{"compound": "La₆ZnAl₅", "space_group": "#65", "method": "DFT (r2SCAN)", "Bader partial charge averaged over La sites [e]": 1.11, "Bader partial charge averaged over Zn sites [e]": -0.92, "Bader partial charge averaged over Al sites [e]": -1.15}
{"compound": "V₂OF₅", "space_group": "#1", "method": "r²SCAN+U", "dNN(V–O) [Å]": 1.64, "dNN(V–F) [Å]": 1.91}
{"compound": "BaCu₃Pd₄O₁₂", "space_group": "#204", "method": "DFT (r2SCAN)", "calculated energy band gap [eV]": 0.00}
{"compound": "BaRhIr2Ga4", "space_group": "R-3m", "method": "DFT (r2SCAN)", "real part of the dielectric constant at a wavelength of 633 nm": 2.4, "ε2 at 633 nm": 16}
{"compound": "Mn₅Nb(PO₄)₆", "space_group": "#1", "method": "r²SCAN+U", "stiffness matrix element C24 [GPa]": -16.0, "stiffness matrix element C25 [GPa]": 8.3, "stiffness matrix element C26 [GPa]": 11.4, "stiffness matrix element C34 [GPa]": -18.7, "stiffness matrix element C35 [GPa]": 11.7, "stiffness matrix element C36 [GPa]": 5.2}
{"compound": "Ga₂Sn₂S₅", "space_group": "#33", "method": "r²SCAN+SOC", "energy separation of the spin-split valence bands [meV]": 1, "spin splitting ΔCB [meV]": 58}
{"compound": "ZnInGaSe₄", "space_group": "#82", "method": "r²SCAN+rVV10 shifted to the HSE06 gap", "calculated optical absorption onset relative to Eg [eV]": 0.04, "lowest photon energy with direct absorption coefficient α_dir ≥ 10 μm⁻¹ [eV]": 3.20, "direct contribution to the absorption coefficient at 589 nm [per μm]": 0.00, "η_max of an ideal 0.5 μm thick solar cell (direct transitions only) [%]": 17.5}
{"compound": "Y₆BiSb₅", "space_group": "#12", "system": "121Sb Mössbauer resonance", "method": "r²SCAN+rVV10", "⟨δ⟩ relative to InSb [mm/s]": 1.48}
{"compound": "Am₂O₂I", "space_group": "#12", "method": "DFT (r2SCAN)", "stiffness matrix element C46 [GPa]": 0.1}
{"compound": "RhGeTe₃", "space_group": "#148", "method": "r²SCAN+rVV10", "incompressibility [GPa]": 37}
{"compound": "In₂Sn₄Bi", "space_group": "#65", "method": "DFT (r2SCAN)", "minimum In–In interatomic distance [Å]": 3.10, "dNN(In–Sn) [Å]": 3.21, "minimum Sn–Sn interatomic distance [Å]": 3.29, "dNN(Sn–Bi) [Å]": 3.41}
{"compound": "CaBi₂Te₄", "space_group": "#166", "method": "r²SCAN+rVV10", "basal-plane hole effective mass [m_0]": 0.42, "hole mass parallel to the c-axis [m_0]": 2.3}